First-principles data

[BEEF-vdW] Mg₂Pt₄Pd₂B, (101) surface slab, slab thickness ca. 9 Å, Miller indices {111} referred to the underlying cubic lattice (remark: doubtful): density of states within about 0.2 eV of the Fermi level = 0.534 states/eV per atom
[HSE] Fe₂Pt₂Ni₅, (100) surface slab, thickness: approx. 12 Å, indexing: ordered cell: density of states within about 0.2 eV of the Fermi level = 0.360 states/eV per atom, spin polarisation near the Fermi level = -34.67 %, largest spin moment on one atom = 3.322 μB
[HISS] (112̄0)-oriented rhombohedral ordered In₀.₅Ga₀.₅S₀.₂₅Te₀.₇₅ surface (space group R3m), thickness t = 10.4 Å: density of states within about 0.2 eV of the Fermi level = 0.164 states/eV per atom
[r2SCAN+rVV10] (010)-oriented monoclinic CaPdGe surface (space group P2₁/c), thickness t = 11.4 Å: density of states within about 0.2 eV of the Fermi level = 0.450 states/eV per atom
[HLE17] tetragonal YScTe (space group P4/nmm): density of states within about 0.2 eV of the Fermi level = 1.004 states/eV per atom
[OFR2] cubic La₂NiGa₆ (space group Fm3̄m): density of states within about 0.2 eV of the Fermi level = 0.322 states/eV per atom
[GGA-PBEsol] (010)-oriented orthorhombic Ti₂NbMo₃ surface (space group Amm2), thickness t = 6.5 Å: density of states within about 0.2 eV of the Fermi level = 1.356 states/eV per atom
[BEEF-vdW] (110)-oriented orthorhombic Hf₂MoPtSi₂ surface (space group Pmn2₁), thickness t = 9.7 Å: density of states within about 0.2 eV of the Fermi level = 0.760 states/eV per atom